r2SCAN predicts that Pt<sub>6</sub>Si<sub>2</sub>Ti [P-6] (biaxially strained by -3% in the (0001) plane) has a strain normal to the (0001) plane of 5.218 %.

PBEsol gives Co<sub>3</sub>Ni [P2/m] a shortest distance from Ni to its first shell of neighbours of 2.429 Å and a longest distance from Ni to its first shell of neighbours of 2.461 Å.